Computed values

[DFT (r2SCAN)] diffusion of manganese in bulk rhodium (remark: this method missed its lab check): total activation energy for diffusion = 3.62 eV